Computed values

According to LDA, hexagonal TiCoGe [P-62m, No. 189] has an atomic volume of 13.0 Å³ per atom. At the rev-vdW-DF2 level, monoclinic ZrCrSe4 [P2/m, No. 10] shows an atomic volume of 22.3 Å³ per atom. According to PBEsol, CsCl-type CaO (at p = 6 GPa) has a hole conductivity effective mass (directional harmonic mean) of 0.674 m₀. According to HSE06, monoclinic Ta2O5 [C2/m, No. 12] (ε_[001] = +0.8%, uniaxial) has a conduction-band effective mass of 0.72 m₀. According to SevenNet-l3i5 (machine-learned potential), URh2Si2 [I4/mmm] (+3.6% biaxial strain in the (110) plane, other dimensions held) has a total energy per atom referenced to zero strain of 42.69 meV atom⁻¹ and an average in-plane normal stress (+ tensile, − compressive) of 10.38 GPa. According to HSE06, tetragonal Pb3ZrTi2O9 [P4/mmm, No. 123] (at p = 1.5 GPa) has a calculated E_gap of 2.75 eV. At the r2SCAN level, hexagonal In2ZrC [P63/mmc, No. 194] shows a density of states N(E) averaged over approximately E_F ± 0.2 eV of 0.823 states/eV per atom, an isotropic shear modulus μ (Hill approximation) of 34.49 GPa, a Young's modulus (Voigt–Reuss–Hill average) of 92.37 GPa, an elastic stiffness constant C11 of 145.2 GPa, an elastic stiffness constant C12 of 66.50 GPa and an elastic stiffness constant C13 of 66.20 GPa. At the PBEsol level, tetragonal Pt2CuZn [I4/mmm, No. 139] shows a density of states N(E) averaged over approximately E_F ± 0.2 eV of 0.360 states/eV per atom, an average electron speed at the Fermi level of 7.831 10⁵ m/s, an isotropic shear modulus μ (Hill approximation) of 69.19 GPa, a Young's modulus (Voigt–Reuss–Hill average) of 187.4 GPa, an elastic stiffness constant C11 of 295.0 GPa and an elastic stiffness constant C12 of 175.0 GPa. At the HSE06 level, tetragonal La2AsSe [P4/mmm, No. 123] shows a calculated E_gap of 0.00 eV. According to HSE06, tetragonal Mn2IrRu2PtAl2 [P-4m2, No. 115] has an atomic volume of 13.8 Å³ per atom. At the r2SCAN level, Cs2AuP [Cmcm] shows a hole conductivity effective mass (directional harmonic mean) of 0.821 m₀, an isotropic shear modulus μ (Hill approximation) of 5.81 GPa, a Young's modulus (Voigt–Reuss–Hill average) of 15.83 GPa, a polycrystalline Poisson's ratio ν (Hill average) of 0.363 and an isotropic aggregate V_P of 2.157 km s⁻¹. According to MS1, W3VO8 [Pm] (on the lattice of Ti3VO8) has a net magnetization of 0.07 μ_B/atom.